{"formula": "Cu2Al3", "sg": "P-3m1", "xc": "DFT (PBEsol)", "volume [Å³/atom]": 14.5}
{"formula": "Mg2LaCu2", "sg": "I4/mmm, tetragonal", "xc": "r2SCAN meta-GGA", "resistivity at 300 K [μΩ cm]": 17.2}
{"formula": "O1-nickel dioxide", "case": "+1.5% [1-100] uniaxial strain, lateral dimensions fixed", "xc": "DSH", "calculated band gap [eV]": 2.42}
{"formula": "SbI3Br2Cl6", "sg": "P-1", "case": "at 4.5 GPa", "xc": "r2SCAN+D3(BJ)", "remark": "without LO-TO splitting", "highest zone-center phonon [cm-1]": 383}
{"formula": "CsCd4As3", "sg": "P4/mmm, tetragonal", "xc": "r2SCAN meta-GGA", "bulk modulus [GPa]": 30}
{"formula": "LuTi2Al2Ga2", "sg": "Imm2, orthorhombic", "xc": "r2SCAN meta-GGA", "density of states within about 0.4 eV of the Fermi level [states/eV per atom]": 0.768, "highest zone-centre vibration of the computed cell [cm⁻¹]": 387.8, "energy of mixing from LuTi2Ga4 and LuTi2Al4 in the I4/mmm structure [meV/atom]": -1.485}
{"formula": "Sn11C", "sg": "P3m1, trigonal", "xc": "DFT (PBEsol)", "density of states within about 0.4 eV of the Fermi level [states/eV per atom]": 0.233, "shear modulus (Hill average) [GPa]": 19.37, "Young's modulus (Hill average) [GPa]": 50.89, "elastic constant C11 [GPa]": 67.39, "elastic constant C12 [GPa]": 35.59, "elastic constant C13 [GPa]": 26.48}
{"formula": "TaWMo2P4", "sg": "Pmm2, orthorhombic", "xc": "r2SCAN meta-GGA", "resistivity at 300 K [μΩ cm]": 21.5}
{"formula": "Ba3SrCaO5", "sg": "Cm, monoclinic", "xc": "r2SCAN meta-GGA", "formation energy [eV/atom]": -2.83}
{"formula": "Ba3Cu2Cd2As4", "sg": "P-3m1, trigonal", "xc": "DFT (PBEsol)", "formation energy [eV/atom]": -0.70}
{"formula": "CrAlH6", "sg": "R-3, rhombohedral", "xc": "HSE06 hybrid DFT", "largest spin moment on one atom [μB]": 2.414}
{"formula": "TaPtS3Se", "sg": "Pm, monoclinic", "xc": "r2SCAN+D3(BJ)", "volume [Å³/atom]": 19.6}
{"formula": "Sn2Pb2S2TeSe", "sg": "Pm, monoclinic", "case": "+2.4% strain applied along the [100] axis", "xc": "evGW0@r2SCAN", "calculated band gap [eV]": 1.03}
{"formula": "2H-tantalum disulfide", "case": "(0001) plane strained biaxially by +3%, remaining dimensions unchanged", "xc": "HSE06+D3(BJ)", "density of states within about 0.2 eV of the Fermi level [states/eV per atom]": 0.672, "energy relative to the unstrained cell [meV/atom]": 29.09, "mean in-plane stress, positive in tension [GPa]": 8.258}
{"formula": "Sc4Se3SCl4", "sg": "Fmm2, orthorhombic", "case": "under biaxial strain of -2% in the (001) plane", "xc": "DFT-LDA", "calculated smallest direct gap [eV]": 1.137}
{"formula": "La2Pd2Ge", "sg": "Immm, orthorhombic", "xc": "DFT (PBEsol)", "remark": "doubtful", "Drude plasma energy (mean over directions) [eV]": 2.689}